Calculated properties

DFT-PBE gives a Zr_{Al} center in GaAlO3 in R32 (substituted fraction x = 1/8) a lattice parameter along the a axis of 5.020 Å, a c lattice constant of 13.54 Å, a mean distance between the dopant and its 6 nearest neighbours of 2.104 Å and a relative change in volume per atom of 4.594 %.